Simulation summary

Calculations on the gas-phase dissociative ionization e⁻ + PF2Cl → PF2 + Cl⁺ + 2 e⁻ with B2GP-PLYP-D3(BJ)//ωB97X-D3(BJ) (remark: not checked against measurements) yield a 0 K thermochemical threshold energy of 16.46 eV.

Calculations on the gas-phase dissociative ionization e⁻ + PhCOOH → Ph + HOCO⁺ + 2 e⁻ (parent molecule: benzoic acid) with r2SCAN-D4//ωB97X-D3(BJ) yield a 0 K thermochemical threshold energy of 12.47 eV.